Calculated properties

At the DFT (r2SCAN) level, the (210) surface of cobalt monoboride [Pnma] (no spin) shows a surface energy γ of 2.4 J/m2.

According to r2SCAN+rVV10, the (10-11) surface of In2Sb2Te3 [R-3m] has a surface energy γ of 0.5 J/m2.

According to r2SCAN+rVV10, the (001) surface of Zr2P4O11F6 [P21/m] has a surface energy γ of 0.1 J/m2.

At the DFT (r2SCAN) level, the (201) surface of Ga3ZnAu2 [P4/nmm] shows a surface energy γ of 0.8 J/m2.

At the r2SCAN+rVV10 level, the (111) surface of FeKTe2 [I-42d] (remark: perhaps lowered by a distortion) shows a surface energy γ of 0.3 J/m2.

At the DFT (r2SCAN) level, the (110) surface of Th5FePd14 [C2/m] shows a surface energy γ of 1.5 J/m2.

At the DFT (r2SCAN) level, the (10-11) surface of 4H-germanium [P63/mmc] shows a surface energy γ of 1.2 J/m2. In experiments on Ge (Fd-3m), the surface energy is 1.06 J/m² ({111} implied).

According to r2SCAN+rVV10, the (10-12) surface of Cd2AgTlTe3 [P63/mmc] has a surface energy γ of 0.3 J/m2.

At the r2SCAN+rVV10 level, the (111) surface of Cu7Ge8Sb5S24 [P1] (remark: may be polar) shows a surface energy γ of 0.5 J/m2.

At the DFT (r2SCAN) level, the (011) surface of MoLaN3 [Ama2] shows a surface energy γ of 0.7 J/m2.

At the DFT (r2SCAN) level, the (111) surface of Mn4OsIr2Ga [P4/mmm] shows a surface energy γ of 2.2 J/m2.

At the DFT (r2SCAN) level, the (110) surface of VLiTe2 [C2/m] shows a surface energy γ of 0.4 J/m2.

At the r2SCAN+rVV10 level, the (01-12) surface of Ca3Pm3TlSnN2 [R-3m] shows a surface energy γ of 1.2 J/m2.

At the r2SCAN+rVV10 level, the (210) surface of V4Pd [I4/m] shows a surface energy γ of 2.9 J/m2.

According to DFT (r2SCAN), the (110) surface of Al5GaFe6 [Cmmm] has a surface energy γ of 2.1 J/m2.

According to r2SCAN+rVV10, the (01-15) surface of BiGeTe3 [R3m] has a surface energy γ of 0.3 J/m2.